DFT results

According to PBE, trigonal ordered Mg0.25Zn0.75O (P3m1, No. 156) (+1% biaxial strain in the (0001) plane) has a strain normal to the (0001) plane of -0.980 %. At the r²SCAN level, BaTiTe3 (P63/mmc) (+2% biaxial strain in the (0001) plane) shows a strain normal to the (0001) plane of -1.077 %. According to PBE, rhombohedral ZrSiC2 (R3m, No. 160) (+3% biaxial strain in the (0001) plane) has a strain normal to the (0001) plane of -1.593 %. According to PBE+D3(BJ), VReS2Te2 (P-6m2) (-1.5% biaxial strain in the (0001) plane) has a strain normal to the (0001) plane of 0.748 %. At the PBE level, rhombohedral TiMg2GeO6 (R3, No. 146) (+0.5% biaxial strain in the (0001) plane) shows a strain normal to the (0001) plane of -0.304 %. According to PBE, rhombohedral ordered In0.5Ga0.5AlO3 (R3, No. 146) (-1% biaxial strain in the (0001) plane) has a strain normal to the (0001) plane of 0.668 %. At the PBE+D3(BJ) level, trigonal SnGa2CdO6 (P-3m1, No. 164) (-1% biaxial strain in the (0001) plane) shows a strain normal to the (0001) plane of 2.170 %. According to PBEsol, NiAs-type MoN (P63/mmc) (+0.5% biaxial strain in the (0001) plane) has a strain normal to the (0001) plane of -0.310 %.